Ni9Al2Sb (P4/mmm)
functional: DFT (r2SCAN)
logarithmic derivative of the magnetic moment with respect to volume: 1.90
B: 197 GPa

magnesium cobalt ruthenium germanide (MgCoRuGe) (#216)
functional: DFT (r2SCAN)
logarithmic derivative of the magnetic moment with respect to volume: 4.21
B: 154 GPa

CrTe5 (P2/m)
functional: r2SCAN+rVV10
logarithmic derivative of the magnetic moment with respect to volume: 0.54
B: 38.1 GPa

Sc6AlTe2 (P-62m)
functional: DFT (r2SCAN)
logarithmic derivative of the magnetic moment with respect to volume: -2.42
B: 70.5 GPa

Zr6PtZn5 intermetallic (#71)
functional: DFT (r2SCAN)
logarithmic derivative of the magnetic moment with respect to volume: 21.7
B: 121 GPa

Ni15Al4Sn intermetallic (#123)
functional: DFT (r2SCAN)
logarithmic derivative of the magnetic moment with respect to volume: 1.10
B: 198 GPa

chromium oxide (Cr3O5) (#15)
functional: r2SCAN+U
logarithmic derivative of the magnetic moment with respect to volume: 0.39
B: 212 GPa

chromium nickel silicide (CrNi9Si2) (#123)
functional: DFT (r2SCAN)
logarithmic derivative of the magnetic moment with respect to volume: 3.06
B: 225 GPa

La4Zn intermetallic (#139)
functional: DFT (r2SCAN)
logarithmic derivative of the magnetic moment with respect to volume: 1.34
B: 31.6 GPa

barium telluride (Ba3Te2) (#166)
functional: r2SCAN+rVV10
logarithmic derivative of the magnetic moment with respect to volume: 0.28
B: 20.6 GPa

Ti7Zn2In3 intermetallic (#69)
functional: DFT (r2SCAN)
logarithmic derivative of the magnetic moment with respect to volume: 1.28
B: 102 GPa

scandium rhodium telluride (Sc6RhTe2) (#189)
functional: DFT (r2SCAN)
logarithmic derivative of the magnetic moment with respect to volume: 3.30
B: 77.2 GPa

FeGeAsO (Pmc21)
functional: DFT (r2SCAN)
logarithmic derivative of the magnetic moment with respect to volume: 0.36
B: 39.7 GPa

Sr6CoRu2O12 (C2/m)
functional: r2SCAN+U
logarithmic derivative of the magnetic moment with respect to volume: 0.19
B: 125 GPa

La8Au2C (C2/m)
functional: DFT (r2SCAN)
logarithmic derivative of the magnetic moment with respect to volume: 1.52
B: 25.6 GPa

niobium disulfide (#63)
functional: r2SCAN+rVV10
logarithmic derivative of the magnetic moment with respect to volume: 0.79
B: 35.8 GPa
experimental value: NbS2 (phase not stated): bulk modulus 57 GPa

strontium iron zirconium oxide (Sr3Fe2ZrO9) (#164)
functional: r2SCAN+U
logarithmic derivative of the magnetic moment with respect to volume: 0.31
B: 160 GPa

ZrTi2Al2 (P4/mbm)
functional: DFT (r2SCAN)
logarithmic derivative of the magnetic moment with respect to volume: 2.61
B: 107 GPa

W3Mo2Cr intermetallic (#65)
functional: DFT (r2SCAN)
logarithmic derivative of the magnetic moment with respect to volume: 20.8
B: 291 GPa

NbCo4Ga3 intermetallic (#166)
functional: DFT (r2SCAN)
logarithmic derivative of the magnetic moment with respect to volume: 2.14
B: 184 GPa

V14MoRh intermetallic (#123)
functional: DFT (r2SCAN)
logarithmic derivative of the magnetic moment with respect to volume: 21.9
B: 194 GPa

V3Mn4Co intermetallic (#123)
functional: DFT (r2SCAN)
logarithmic derivative of the magnetic moment with respect to volume: 1.69
B: 115 GPa

FeCo3Si4 (R3)
functional: DFT (r2SCAN)
logarithmic derivative of the magnetic moment with respect to volume: 3.43
B: 222 GPa

magnesium cobalt gallium carbide (MgCo6GaC2) (#225)
functional: DFT (r2SCAN)
logarithmic derivative of the magnetic moment with respect to volume: 1.42
B: 205 GPa

Sc3Mg2Co intermetallic (#65)
functional: DFT (r2SCAN)
logarithmic derivative of the magnetic moment with respect to volume: 2.38
B: 50.3 GPa

MnNiRhSn (I-4m2)
functional: DFT (r2SCAN)
logarithmic derivative of the magnetic moment with respect to volume: 0.52
B: 162 GPa

vanadium molybdenum arsenide (VMoAs4) (#8)
functional: DFT (r2SCAN)
logarithmic derivative of the magnetic moment with respect to volume: 3.26
B: 134 GPa

CaMn8S16 (P-3m1)
functional: r2SCAN+rVV10
logarithmic derivative of the magnetic moment with respect to volume: 0.29
B: 39.9 GPa

barium indium phosphide (Ba3InP) (#12)
functional: r2SCAN+rVV10
logarithmic derivative of the magnetic moment with respect to volume: 0.97
B: 14.5 GPa

HfNiPt6 (P4/mmm)
functional: DFT (r2SCAN)
logarithmic derivative of the magnetic moment with respect to volume: 2.29
B: 236 GPa

lanthanum zinc titanium oxide (LaZn3Ti4O12) (#204)
functional: r2SCAN+U
logarithmic derivative of the magnetic moment with respect to volume: 0.59
B: 218 GPa

Ba3SrCa3 intermetallic (#191)
functional: DFT (r2SCAN)
logarithmic derivative of the magnetic moment with respect to volume: 0.04
B: 12.0 GPa